- H_i near the HfO2/InP(001) interface with In termination, 4.5 Å into the InP from interface 2, the lower cation-terminated (001) face of InP against HfO2, bonded to 1 H at charge +1, bonded to 1 In at charge -1: TASK (remark: one site in one model; shallow levels aren't counted; the defect moves or rebonds away from this site; its depth differs with its charge) stable charge state across the InP band gap 1 e